DFT results

oxygen interstitial in low-density a-InGaZnO4 with a density of 5.24 g cm⁻³, mean over sites | HISS (remark: a learned potential made the glass; not checked against measurements, and a related check on crystals missed) | (0/-2) thermodynamic transition level below the conduction band edge: 1.45 eV | (0/-2) thermodynamic transition level above the valence band edge: 1.96 eV